First-principles data

Task: estimate the r2SCAN+rVV10 result for a shorted capacitor of wurtzite Zn0.67Mg0.33O (0001) between Si-ended NiSi2(111) electrodes (8 cation planes thick, ordered alloy with zigzag chains of the rarer cation, fluorite-type NiSi2 strained to fit the film, abrupt single-domain model, planes counted from the interface that the polarization points away from) (remark: not checked against measurements).
Answer: out-of-plane polar cation–anion displacement δz in cation plane 7 0.60 Å and out-of-plane polar cation–anion displacement δz in cation plane 8 0.65 Å

Q: What does r2SCAN+rVV10 give for a short-circuited TiN(111)/Al0.67Sc0.33N(0001)/TiN(111) capacitor with a wurtzite film and Ti-terminated electrodes (8 cation planes thick, ordered alloy with zigzag chains of the rarer cation, rock-salt TiN strained to fit the film, abrupt single-domain model, polarized from bottom to top, with one N vacancy in the outermost layer at the bottom interface, one per 55 Å², neutral cell, planes counted from the interface that the polarization points away from) (remark: not checked against measurements; the electrode is strained by up to 5.6%)?
A: The out-of-plane polar cation–anion displacement δz in cation plane 7 is 0.53 Å and the out-of-plane polar cation–anion displacement δz in cation plane 8 is 0.57 Å.